Calculated properties

We ran r²SCAN on Sr₂Au₅Sn₂ (C2/m) and found that its single-crystal elastic constant C44 is 10.6 GPa, its single-crystal elastic constant C55 is 22.6 GPa, its single-crystal elastic constant C66 is 12.7 GPa, its single-crystal elastic constant C15 is -11.9 GPa, its single-crystal elastic constant C25 is -7.7 GPa and its single-crystal elastic constant C35 is -14.8 GPa.
We ran r2SCAN+U on Ac₂ScCrO₆ (P2₁/c) and found that its unsigned quadrupole coupling constant (QCC) of Cr is 0.902 MHz, its frequency of the uppermost Cr NQR line is 0.452 MHz, its Vzz at the Ac nucleus is -17.0 ×10²¹ V/m² and its quadrupole asymmetry parameter for actinium is 0.31.
When Ca₂Cu₁₅Ag₂ (R3̄m) is calculated with r²SCAN, the avg. Bader vol. (Ca) is 13.0 Å³, the avg. Bader vol. (Cu) is 13.9 Å³ and the avg. Bader vol. (Ag) is 16.7 Å³.
We ran r²SCAN on Nb₂RhZn (P4/mmm) and found that its DOS at the Fermi level is 0.70 per eV per atom.
We ran r²SCAN on Ni₁₅CuAl₄ (P4/mmm) and found that its Vzz at the Cu nucleus is -0.29 ×10²¹ V/m², its quadrupole asymmetry parameter for copper is 0.00, its unsigned quadrupole coupling constant (QCC) of Cu is 1.53 MHz and its frequency of the uppermost Cu NQR line is 0.764 MHz.
We ran r2SCAN+rVV10 shifted to the HSE06 gap on Re₄O₉Cl₈ (P1̄) and found that its refractive index at 589 nm at 31° to the c axis is 1.06, its refractive index at 589 nm in a direction 51° from the a axis is 2.10 and its principal refractive index at 589 nm (37° from b) is 2.21.
We ran r²SCAN on Y₂Sc₄Au₃C₃ (C2/c) and found that its average volume per atom is 17.7 Å³/atom.
When La₅IrGe₂N (Cmc2₁) is calculated with r²SCAN, the DOS at EF with SOC is 0.60 per eV per atom.
When TaW₂Mo (Immm) is calculated with r²SCAN, the absorption cross section per unit volume of a small sphere in water from 400 to 700 nm is 11 μm²/μm³ and the absorption cross section per unit volume of a small sphere in water from 700 to 1350 nm is 4.3 μm²/μm³.
We ran r²SCAN on Nb12IrGa3 (Pmmm) and found that its reflectivity at 450 nm is 58 %, its reflectivity at 550 nm is 63 %, its reflectivity at 633 nm is 65 % and its reflectivity at 650 nm is 64 %.
We ran r²SCAN on Rh2PdZn3 (Cmmm) and found that its enthalpy of formation is -0.52 eV atom⁻¹.
We ran r2SCAN+U+rVV10 shifted to the HSE06 gap on C4H8MnN2O6 (C2/c) and found that its n∞ is 1.59, its ε∞ is 2.53, its optical constant n at 589 nm is 1.61, its Δn (long-wavelength limit) is 0.226, its birefringence Δn at 589 nm is 0.240 and its Abbe coefficient is 47.
We ran r2SCAN+U on RbVP₂O₇ (P2₁/c) and found that its magnetic moment is 0.18 μB/atom.
When ordered Ba₀.₂₅Ca₀.₇₅Zn (P4/mmm) is calculated with r²SCAN, the electron occupation of the 5p subshell per barium atom is 6.0, the band center ε_5p − EF of occupied Ba states is -13.70 eV, the electron occupation of the 3d subshell per zinc atom is 10 and the band center ε_3d − EF of occupied Zn states is -7.17 eV.
When CoMnO₃ (C2/m) is calculated with r2SCAN+U, the average volume per atom is 10.0 Å³/atom.
When Y2PtGe2 (C2/m) is calculated with HSE, the theoretical band gap is 0.00 eV.